DFT results

monoclinic InGa3P2Sb2 in C2, #5
functional: r2SCAN
electron effective mass m*: 0.06 m₀

monoclinic Ti5MoC6 in C2/m, #12
functional: MS-B86bl
density of states within about 0.4 eV of the Fermi energy: 0.275 states/eV per atom